DFT results

According to LAK, rhombohedral Sr₂N (distrontium nitride) [R3̄m, rhombohedral] has a mean density of states in a window of roughly ±0.2 eV centred on EF of 0.287 states/eV per atom and a mean magnitude of the group velocity on the Fermi surface of 5.229 10⁵ m/s.
At the r²SCAN level, NbO2 [P42/mnm] (on the lattice of VO2) shows a mean density of states in a window of roughly ±0.2 eV centred on EF of 0.470 states/eV per atom.
At the r²SCAN level, NbSi3C4 [P3m1] shows a mean density of states in a window of roughly ±0.2 eV centred on EF of 0.386 states/eV per atom.
According to PBEsol, tetragonal CoNi₂Cu₂ [I4/mmm, tetragonal] has a mean density of states in a window of roughly ±0.2 eV centred on EF of 1.289 states/eV per atom, a spin polarization around the Fermi energy of -70.08 % and a largest local spin magnetic moment μ_spin of 1.722 Bohr magnetons.